Simulation summary

Mo3Si5Ge in C2 / PET-MAD-S 1.6 (machine-learned potential) / lowest Γ-point phonon frequency excluding acoustic modes (imaginary reported as negative) 167.2 cm⁻¹
Cd4HgS4Te in Imm2 / Stillinger-Weber (force field) / lowest Γ-point phonon frequency excluding acoustic modes (imaginary reported as negative) 50.36 cm⁻¹
hexagonal CmCl₃ in P6₃/m, +1.2% shear strain between [11-20] and [1-100] / GGA-PBEsol / lowest Γ-point phonon frequency excluding acoustic modes (imaginary reported as negative) 65.21 cm⁻¹
rhombohedral Li₃MoO₃H₃ in R3 / PET-OMAD-S (machine-learned potential) / lowest Γ-point phonon frequency excluding acoustic modes (imaginary reported as negative) 214.4 cm⁻¹
tetragonal Sr₂RhCdN in P4/mmm / MACE-MPA-0 (machine-learned potential) / lowest Γ-point phonon frequency excluding acoustic modes (imaginary reported as negative) 24.41 cm⁻¹
orthorhombic KNa₂P in Pmmn / GGA-PBEsol / lowest Γ-point phonon frequency excluding acoustic modes (imaginary reported as negative) 46.47 cm⁻¹
C4H6Cl10Si4 in P-1, at 2 GPa / HSE06+D3(BJ) / lowest Γ-point phonon frequency excluding acoustic modes (imaginary reported as negative) 55.99 cm⁻¹
orthorhombic NiAl₃ in Pmmm, -1.6% biaxial strain in the (001) plane / GGA-PBEsol / lowest Γ-point phonon frequency excluding acoustic modes (imaginary reported as negative) 133.1 cm⁻¹